First-principles data

RPBE//r²SCAN+rVV10 gives the reaction N-H* + BMe3 → N-BMe2* + CH4 (first ligand exchange) on β-Si3N4(0001) surface with 6.0 NH2/nm² and 6.0 NH/nm² (calculated in a cell of 1.50 square nanometers) (remark: not checked against measurements) a binding energy of the reactant to the surface (negative if bound) of 0.14 eV, a reaction energy with reactants and products at infinite separation of -0.96 eV, a reaction energy from isolated reactants to adsorbed products (before desorption) of -0.84 eV and a desorption energy of the gaseous byproduct of -0.12 eV.

HSE predicts that a copper atom occupying a germanium lattice site (CuGe) in cristobalite-like GeSe2 in #122 (chemical potentials referenced to the elemental phases) (remark: not checked against measurements) has a formation energy for EF in the middle of the band gap of 1.96 eV, a stable charge state q at midgap EF of -2 e, a defect formation energy ΔHD,q (q = +3, EF = EV) of 1.04 eV, a defect formation energy ΔHD,q (q = +1, EF = EV) of 1.60 eV, a defect formation energy ΔHD,q (q = 0, EF = EV) of 2.08 eV and a defect formation energy ΔHD,q (q = -2, EF = EV) of 4.40 eV.

binary-encounter-Bethe (BEB) theory on G0W0 levels//ωB97X-D3(BJ) predicts that gaseous BCl2(NH3) (name: amminedichloroboron) (remark: not checked against measurements) has an electron energy at the peak of the ionisation cross section of 66 eV.

LDA gives tetragonal (P42/nmc) ZrO2 co-doped with 9.38 at.% La and 9.38 at.% V (cation basis) (σ = 0, single SQS configuration, Zr26La3V3O64) (remark: the same calculation in r2SCAN+rVV10 missed its lab check; the polar phase is strongly distorted; the tetragonal cell is distorted, and is tetragonal only on average) a relative energy with respect to the ferroelectric Pca2_1 phase of -54.4 meV per formula unit.

HSE gives a pair made of a titanium atom occupying a hafnium lattice site and a zirconium atom occupying a hafnium lattice site (TiHf–ZrHf) in monoclinic HfO2 (charge -1, spin 1/2, about C1 symmetry, nucleus: Zr with 7 O at 2.03 to 2.29 Å, part of the defect, 3.85 Å from the atom with the most spin) (remark: hardly checked against measurements for such a metal; the isotropic part lacks core polarization) a ⁹¹Zr dipolar hyperfine term T (A∥ = a_iso + 2T) of -0.24 MHz.

r²SCAN+rVV10 predicts that a 6-layer stack of WSe2 in AbA CaC BcB CaC AbA BcB stacking (sites lettered from the bottom, anions in capitals) (remark: not checked against measurements) has a CBM weight on layer 5 from the bottom of 9 % and a CBM weight on layer 6 from the bottom of 2 %.

r²SCAN with HSE06 band edges predicts that Nb on Be's site in wurtzite BeO in P63mc (remark: an unsure finite-size correction) has a zero-phonon energy for electron capture at a centre of charge +2 of 5.74 eV, a lattice reorganization energy λ (e⁻ capture, initial q = +2) of 1.21 eV, a ⟨ħω⟩ (e⁻ capture, initial q = +2) of 109 meV, a lower-bound estimate of the Huang–Rhys parameter S for electron trapping in charge state +2 of 11.1, a classical barrier for electron capture by multiphonon emission at a center of charge +2 of 4.24 eV and an emission bandwidth at 300 K for electron capture by a center of charge +2 of 0.87 eV.

r²SCAN molecular dynamics gives one impact of a neutral 25 eV H atom on initially clean Si(100)-p(2×2) buckled-dimer surface with Cl at a coverage of 10.2 × 10¹⁴ cm⁻² (perpendicular incidence, target point 0.1 Å from the highest Si, line 1.85 Å from Cl lying 1.0 Å above the top and 0.10 Å from Si lying at the top, substrate at 0 K, depth zero at the host's highest atom and negative above it) (remark: the pseudopotentials make the closest collision's repulsion too low; one trajectory, not a mean) a projectile kinetic energy Ek at time 0.1 fs of 25.03 eV, a projectile kinetic energy Ek at time 1 fs of 24.96 eV, a projectile kinetic energy Ek at time 2 fs of 24.63 eV, a projectile kinetic energy Ek at time 2.9 fs of 23.90 eV, a projectile kinetic energy Ek at time 3.9 fs of 14.45 eV and a projectile kinetic energy Ek at time 4.6 fs of 0.87 eV.

RPBE gives Cl diffusion along the Σ27 (115)[1-10] symmetric tilt grain boundary in fcc Cu (remark: the same calculation in r2SCAN missed its lab check) an E_seg relative to the most stable bulk Cu site (negative = bound) of -0.45 eV.

rev-vdW-DF2 gives the reaction cyclo[CH(SiH)CHCHCHCH]* → cyclo[CH(Si)CHCHCHCH]* + H* on Si-terminated Mo5Si3(110) a length of the breaking Si-H bond in the transition state of 2.08 angstrom, a transition-state imaginary-mode wavenumber with immobile slab atoms, sign dropped of 427 cm^-1, a transition-state net Bader charge of the adsorbate of -1.52 e and a zero-point energy contribution to the forward activation barrier of -0.09 eV.

HSE06-D3(BJ)//r²SCAN+rVV10 predicts that the reaction O-H* + O-SiH2Me* → (O)2SiHMe* + H2 (later ligand exchange; following O-H* + SiH3Me → O-SiH2Me* + H2; the grafted Si is bonded to one O of the surface) on amorphous SiO2 with 4.1 OH/nm² (cell cross-section 1.45 nm² parallel to the surface) (remark: not checked against measurements; one patch of a glass that a learned potential made) has a reaction energy to the separated products of -0.58 eV, a reaction energy to the adsorbed products, before desorption of -0.65 eV and a desorption energy E_des (gaseous product) of 0.07 eV.

G0W0@r²SCAN + r²SCAN relaxation energies gives a palladium atom occupying a tellurium lattice site (PdTe) in alpha-TeO2 in #92 (remark: less sure for a partly filled d or f shell; a charge may not be stable; the carriers may be the host's own; the host's gap may be too narrow; a doubtful quasiparticle; not converged with the cell's size; not checked against measurements) a (3-/4-) charge transition level above the VBM of 4.36 eV.

ωB97X-D3(BJ) gives gaseous Ti(OH)3Br a net dipole moment of 3.62 D.

HSE predicts that V_O near the orthorhombic HfO2(100)/amorphous Al2O3 interface (site 4.6 Å deep in the orthorhombic HfO2 layer from interface 2, bound to 3 Hf atoms) (remark: one site in one model) has a spin-only total magnetic moment of the supercell, charge state -2 of 0.00 μ_B and a minimum hafnium–hafnium separation across the vacancy in the -2 charge state of 3.09 angstrom.

RPBE//rev-vdW-DF2 predicts that the bond scission NH3(a) → NH2(a) + H(a) on Ru(10-15) with an ethylbenzene adlayer of 1.8 molecules/nm² (1.69 nm² cell, PhEt: ethylbenzene) (remark: the clean surface's cell may differ in width) has an ETS(covered) − ETS(clean), both relative to the gas phase of 0.59 eV.

ωB97X-D3(BJ) (ωB97X-V for some structures) gives the gas-phase reaction Ru(cymene) + C6H5OH → RuH(OC6H5)(cymene) (second reactant: a molecular model of a phenolic hydroxyl; surface modeled: an oxidised carbon mask, or a resist; cymene: p-cymene) (remark: the new group bends back onto the metal, which a surface may not allow) a ΔS of reaction at 1 bar and 298 K of -219.3 J/(mol K) and a ΣZPE(products) − ΣZPE(reactants) of 3.1 kJ/mol.

r²SCAN+rVV10 gives 4H-SiC(11-20) dosed from the pristine state to 14.9 adsorbed HCl per nm² (simulation cell with a 1.07 nm² cross-section parallel to the surface) (remark: a rebuilt layer, which a real surface needn't reach; from a provisional projection) an avg. ICOHP(C–Si) before modification (intact back bonds, lifted surface C bound to 2 added H) of -8.99 eV and an ICOHP on the modified surface averaged over the intact backbonds to Si neighbors of a raised surface C bearing 2 added H of -6.88 eV.

LAK on r²SCAN geometries gives an O atom (bonded to 3 In and 1 Ga; 2.82 Å from the defect) at interstitial H (charge -1; as a hydroxyl; nearest metals In at 2.6 Å, In at 2.6 Å, Zn at 2.8 Å, In at 2.9 Å and Zn at 3.1 Å) in a-InGaZnO (In:Ga:Zn = 2:1:2) (remark: such values missed their lab check; a learned potential made the glass; it may ionize in a larger cell; metals trap two of the electrons, and in HSE06 such forms are almost never as stable as charge +1) a ¹⁷O quadrupole coupling C_Q (eQV_zz/h) of -2.57 MHz.

r²SCAN gives an isolated 0.87 nm thick (111) slab of TiSi2 in #70 (a the shortest and c the longest lattice parameter, 14-atomic-layer film, Si-terminated top and bottom by a cut 0.28 Å above the next Si layer, Cl coverage of 4.4 atoms/nm² as an ordered layer on the top face, temperature 300 K, transport direction [10-1]) (remark: not checked against measurements; for the clean film: partly reconstructed from the ideal cut) a fraction of the adsorbate-free film's ballistic conductance along the same lattice direction of 0.924.

r²SCAN gives tetragonal (P42/nmc) ZrO2 with Mg on 3.12% of the cation sites, compensating vacancies on 1.56% of the O sites and uncompensated vacancies on 3.12% of the O sites (stress-free, one quasi-random Zr31MgO61 cell) (remark: not checked against measurements) an ε∞ (mean) of 5.47.

r²SCAN gives a pair made of a magnesium atom occupying a gallium lattice site and a silicon atom occupying a gallium lattice site (MgGa–SiGa) in monoclinic Ga2O3 (charge 0, at a 6-fold site of Ga and a 4-fold site of Ga, C1 symmetry, local vibrational mode: the 4th highest of 4, mostly of atoms other than the defect's Si) (remark: may lie within the host's longitudinal optical band) a mode kinetic energy fraction on O at 1.66 Å from the defect's Si of 0.43, a fraction of the mode's kinetic energy on an O atom 1.65 Å from the defect's Si (larger fraction of 2 such atoms) of 0.20, a fractional contribution to the mode's kinetic energy from the smaller contributor of 2 oxygen atoms 1.65 Å from the defect's silicon of 0.10, a mode kinetic energy fraction on the defect Si of 0.07 and a mode kinetic energy fraction on O at 1.63 Å from the defect's Si of 0.07.

HSE06 on r²SCAN geometries predicts that an In atom (neighbours O at 2.12, 2.13, 2.15, 2.19, 2.36 and 2.53 Å; nearest metal In at 3.02 Å; 4.49 Å from the defect) at an O vacancy with one H 3.1 Å away (charge 0; as H on metal; the missing O was bonded to 2 In and 2 Ga; the metals nearest to the vacant site are Zn at 2.2 Å, In at 2.2 Å, In at 2.3 Å, In at 2.5 Å and Ga at 3.6 Å) in a-InGaZnO (In:Ga:Zn = 3:2:1) (remark: a learned potential made the glass; it may ionize in a larger cell; this form is never the stable one in HSE06) has an integrated s spin density within the atom's PAW sphere of 0.005 electrons, an atomic p spin population (PAW sphere) of 0.001 electrons and a net spin of d character in the atom's projector augmented-wave sphere of 0.000 electrons.

GGA-PBEsol predicts that an isolated 0.68 nm thick (111) slab of Pt in #225 (3-atomic-layer slab, ordered O adsorption on the top side at a coverage of 7.5 × 10¹⁴ atoms/cm²) has a DOS(EF) normalised by the number of atoms in the conductor of 1.30 states/(eV atom).

PBEsol on r²SCAN geometries predicts that an extra Ir atom in densified amorphous SiO2 (0 charge state, average over supercells) (remark: not checked against measurements; the glass is a bond-switching model) has an energy barrier to migrate 10 Å from the most stable site of 1.86 eV.